Calculated properties

compound	system	method	remark	result
a-InGaZnO (In:Ga:Zn = 1:1:4)	O atom (bonded to 1 Ga and 3 Zn; 2.98 Å from the defect) at interstitial H (charge -1; as H on metal; nearest metals Ga at 1.6 Å, In at 2.2 Å, Zn at 2.5 Å, In at 3.4 Å and Ga at 3.5 Å)	LAK on r²SCAN geometries	such values missed their lab check; a learned potential made the glass; usually not the lowest form at this charge; includes a lasting rearrangement of the glass	nuclear quadrupole coupling constant C_Q of ¹⁷O 2.23 MHz
non-crystalline Ga<sub>2</sub>O<sub>3</sub>	O atom (bonded to 3 Ga; 2.57 Å from the defect) at an O vacancy (charge 0; the missing O was bonded to 3 Ga; nearest metals Ga at 1.2 Å, Ga at 1.9 Å, Ga at 2.5 Å, Ga at 3.3 Å and Ga at 3.4 Å)	LAK on r²SCAN geometries	such values missed their lab check; a learned potential made the glass; includes a lasting rearrangement of the glass	nuclear quadrupole coupling constant C_Q of ¹⁷O -5.76 MHz
non-crystalline In<sub>2</sub>O<sub>3</sub>	O atom (bonded to 3 In; to 4 In without the defect; 2.78 Å from the defect) at an O vacancy holding two H (charge +2; as one H on metal and a hydroxyl; the missing O was bonded to 4 In; nearest metals In at 1.9 Å, In at 2.2 Å, In at 2.3 Å, In at 2.5 Å and In at 3.7 Å)	LAK on r²SCAN geometries	such values missed their lab check; a learned potential made the glass; the sign means little, as η is near 1	nuclear quadrupole coupling constant C_Q of ¹⁷O -3.56 MHz
melt-quenched amorphous InGaZnO<sub>4</sub> (quench rate 270 K/ps)	O atom (bonded to 1 Ga and 2 Zn; 3.58 Å from the defect) at interstitial H (charge +1; as a hydroxyl; nearest metals Ga at 2.4 Å, In at 2.6 Å, In at 2.8 Å, Zn at 2.9 Å and Ga at 3.1 Å)	LAK on r²SCAN geometries	such values missed their lab check; a learned potential made the glass	nuclear quadrupole coupling constant C_Q of ¹⁷O -4.15 MHz
non-crystalline In-Zn oxide of metal composition In:Zn = 1:2	O atom (bonded to 1 In and 2 Zn; 3.12 Å from the defect) at interstitial H (charge +1; as a hydroxyl; nearest metals Zn at 2.4 Å, Zn at 2.6 Å, Zn at 2.6 Å, Zn at 2.6 Å and Zn at 2.7 Å)	LAK on r²SCAN geometries	such values missed their lab check; a learned potential made the glass; the structure isn't a minimum in HSE06	nuclear quadrupole coupling constant C_Q of ¹⁷O 3.98 MHz
amorphous Ga-Zn oxide (Ga:Zn = 5:1)	O atom (neighbours Ga at 1.81 Å (which has 4 O), Ga at 1.86 Å (5 O), Ga at 2.29 Å (4 O); 2.44 Å from the defect) at interstitial H (charge -1; as H on metal; nearest metals Zn at 1.7 Å, Ga at 1.7 Å, Zn at 3.1 Å, Ga at 3.2 Å and Zn at 3.2 Å)	HSE06 on r²SCAN geometries	such values missed their lab check; a learned potential made the glass; usually not the lowest form at this charge; includes a lasting rearrangement of the glass	nuclear quadrupole coupling constant C_Q of ¹⁷O 5.37 MHz; asymmetry η<sub>Q</sub> of the quadrupole coupling tensor 0.76
a-InGaZnO (In:Ga:Zn = 1:2:1)	O atom (bonded to 3 Ga at 1.83 to 1.95 Å), quenched, defect-free, sample ID 3	r²SCAN with semicore states	such values missed their lab check; a learned potential made the glass	nuclear quadrupole coupling constant C_Q of ¹⁷O 6.95 MHz
non-crystalline In-Ga oxide of metal composition In:Ga = 1:1	O atom (bonded to 2 In and 1 Ga; 3.80 Å from the defect) at interstitial H (charge -1; as H on metal; nearest metals Ga at 1.6 Å, Ga at 2.0 Å, Ga at 2.8 Å, In at 3.2 Å and In at 3.2 Å)	DFT (r2SCAN)	such values missed their lab check; a learned potential made the glass; usually not the lowest form at this charge	nuclear quadrupole coupling constant C_Q of ¹⁷O 4.99 MHz; asymmetry η<sub>Q</sub> of the quadrupole coupling tensor 0.47
non-crystalline In-Ga oxide of metal composition In:Ga = 1:2	O atom (bonded to 2 In and 1 Ga; 3.50 Å from the defect) at interstitial H (charge +1; as a hydroxyl; nearest metals Ga at 2.5 Å, In at 2.6 Å, In at 2.6 Å, In at 2.9 Å and In at 2.9 Å)	LAK on r²SCAN geometries	such values missed their lab check; a learned potential made the glass; includes a lasting rearrangement of the glass	nuclear quadrupole coupling constant C_Q of ¹⁷O 4.92 MHz
a-InGaZnO (In:Ga:Zn = 2:1:2)	O atom (bonded to 2 In, 1 Ga and 1 Zn; 3.97 Å from the defect) at interstitial H (charge -1; as H on metal; nearest metals Ga at 1.7 Å, Ga at 1.8 Å, In at 2.7 Å, Zn at 3.0 Å and Ga at 3.3 Å)	HSE06 on r²SCAN geometries	such values missed their lab check; a learned potential made the glass; usually not the lowest form at this charge	nuclear quadrupole coupling constant C_Q of ¹⁷O -2.23 MHz
amorphous In-Ga-Zn oxide (In:Ga:Zn = 10:1:1)	O atom (bonded to 4 In; 2.75 Å from the defect) at interstitial H (charge -1; as a hydroxyl; nearest metals Ga at 2.4 Å, In at 2.8 Å, In at 3.0 Å, In at 3.1 Å and In at 3.1 Å)	DFT (r2SCAN)	such values missed their lab check; a learned potential made the glass; metals trap two of the electrons, and in HSE06 such forms are almost never as stable as charge +1; includes a lasting rearrangement of the glass; the sign means little, as η is near 1	nuclear quadrupole coupling constant C_Q of ¹⁷O -2.02 MHz; asymmetry η<sub>Q</sub> of the quadrupole coupling tensor 0.92
amorphous Ga-Zn oxide (Ga:Zn = 2:1)	O atom (bonded to 2 Ga and 1 Zn at 1.84 to 1.90 Å), defect-free, quenched sample 2	r²SCAN with semicore states	such values missed their lab check; a learned potential made the glass	nuclear quadrupole coupling constant C_Q of ¹⁷O 5.33 MHz
a-InGaZnO (In:Ga:Zn = 1:4:1)	O atom (bonded to 1 In and 2 Ga; to 1 In, 2 Ga and 1 Zn without the defect; 3.48 Å from the defect) at interstitial H (charge +1; as a hydroxyl; nearest metals In at 2.4 Å, Ga at 2.5 Å, Ga at 2.6 Å, Ga at 2.8 Å and Ga at 3.0 Å)	DFT (r2SCAN)	such values missed their lab check; a learned potential made the glass	nuclear quadrupole coupling constant C_Q of ¹⁷O 5.50 MHz; asymmetry η<sub>Q</sub> of the quadrupole coupling tensor 0.08
a-InGaZnO (In:Ga:Zn = 4:1:1)	O atom (bonded to 3 In and 1 Zn; 3.50 Å from the defect) at interstitial H (charge +1; as a hydroxyl; nearest metals In at 2.6 Å, In at 2.6 Å, In at 2.7 Å, In at 3.2 Å and In at 3.5 Å)	DFT (r2SCAN)	such values missed their lab check; a learned potential made the glass; the structure isn't a minimum in HSE06	nuclear quadrupole coupling constant C_Q of ¹⁷O 1.45 MHz; asymmetry η<sub>Q</sub> of the quadrupole coupling tensor 0.59
a-InGaZnO (In:Ga:Zn = 2:2:1)	O atom (bonded to 2 In and 1 Ga at 1.82 to 2.11 Å), quenched, defect-free, sample ID 4	LAK on r²SCAN geometries	such values missed their lab check; a learned potential made the glass	nuclear quadrupole coupling constant C_Q of ¹⁷O 4.12 MHz
a-InGaZnO (In:Ga:Zn = 3:1:2)	O atom (bonded to 3 In; 3.53 Å from the defect) at an O vacancy (charge 0; the missing O was bonded to 1 In, 1 Ga and 2 Zn; nearest metals Ga at 1.8 Å, Zn at 1.9 Å, Zn at 2.4 Å, In at 2.5 Å and In at 3.4 Å)	LAK on r²SCAN geometries	such values missed their lab check; a learned potential made the glass	nuclear quadrupole coupling constant C_Q of ¹⁷O 4.03 MHz